Computed values

Calculations on Y3Pd3ZnCd2 (Amm2) with PBEsol yield a volume of 20.2 A^3/atom.